Computed values

[transition-state theory on r2SCAN+rVV10] bare Mo(110), reaction C5H7O2* + H2O → Hacac + OH* at a full inhibitor layer of acetylacetone (enol) (bound by Hacac → C5H7O2* + ½ H2; 3.3 per nm²), 1.54 nm² cell, gas at 10 Pa (remark: this method missed its lab check on layers' densities and losses; a higher saddle may lie on the way; the reference surface relaxed to a lower form; with estimated vibrations): lg(k_rev/s⁻¹), T = 250 °C = 10.9, log10 of the reactive sticking probability at 250 °C = -13.7
[transition-state theory on ωB97M-V//r2SCAN+rVV10] non-crystalline SiO₂ with 4.1 surface OH groups per square nanometer, MoO2Cl2 adsorbed on a full inhibitor layer of ethanol (bound by EtOH + OH* → C2H5O* + H2O; 3.4 per nm²), surface cell area 1.45 nm² (remark: not checked against measurements; one patch of a glass that a learned potential made; the slab has a lower form; with estimated vibrations): log10 of the rate coefficient for molecular desorption in s⁻¹ at 250 °C = 11.8, log10 of the rate coefficient for molecular desorption in s⁻¹ at 400 °C = 12.8
[r2SCAN+rVV10] polar o-Hf₀.₅Zr₀.₅O₂ with 18.8% of the cations replaced by Al and 4.69% of the O sites left vacant as compensation, fully relaxed Hf₁₃Zr₁₃Al₆O₆₁ supercell, one special quasi-random structure: mean Bader charge on Al atoms = 2.58 e, mean Bader charge on Hf atoms = 2.71 e, mean Bader charge on Zr atoms = 2.69 e, mean Bader charge on O atoms = -1.40 e
[harmonic transition-state theory on r2SCAN+rVV10//rev-vdW-DF2] surface reaction between Zn(C2H5)* and RuCl4* giving Zn(C2H5)Cl* and RuCl3* on ruthenium (0001) (remark: the same calculation in rev-vdW-DF2 missed its lab check on barriers; DFT didn't follow the whole path; a reactant or product has no intact minimum): lg(kf/s⁻¹) at 200 °C, site-normalised, unit coverages = -19.6, lg(kf/s⁻¹) at 300 °C, site-normalised, unit coverages = -13.9, lg(kf/s⁻¹) at 400 °C, site-normalised, unit coverages = -9.8
[r2SCAN-D4//ωB97X-D3(BJ)] gas-phase dissociative electron attachment e⁻ + WO2(OEt)2 → WO(OEt)2⁻ + O (remark: not checked against measurements): thermodynamic threshold (T = 0 K) = 6.82 eV
[B2GP-PLYP-D3(BJ)//ωB97X-D3(BJ)] Zn(NiPr₂)⁺ formation from gas-phase ZnH(NiPr₂) (e⁻ + ZnH(NiPr₂) → Zn(NiPr₂)⁺ + H + 2e⁻) (remark: not checked against measurements; a ground state's spin is unsure): thermodynamic threshold (T = 0 K) = 10.37 eV
[one-shot HSE06 on r2SCAN+rVV10 orbitals and geometries] free-standing (101) slab of tetragonal (P42/nmc) HfO₂ with 6 cation layers, orientation given for a 3.6 × 3.6 × 5.2 Å bulk cell, uncapped, beryllium doping in the outermost cation plane, 1 Be in place of Hf with 1 oxygen vacancy per 45 Å² cell (remark: not checked against measurements; the doped film is only metastable; the k-mesh can miss a band edge): ionization potential (IP) at the face nearest the dopants = 7.31 eV, IE (face away from the dopants) = 7.23 eV, depth of the conduction band minimum below the vacuum level of the face near the dopants = 2.02 eV, EA (far face) = 1.94 eV, calculated electronic band gap (counting any surface states) = 5.29 eV
[HSE06] Br_N in free-standing monolayer h-BN (remark: such values missed their lab check): ε(2+/+) − Ev = -0.35 eV, ε(+2/+1) vs. vacuum = -6.91 eV, ε(+/0) − Ev = 0.15 eV, ε(+1/0) vs. vacuum = -6.42 eV, ε(0/-) − Ev = 5.34 eV, ε(0/-1) vs. vacuum = -1.23 eV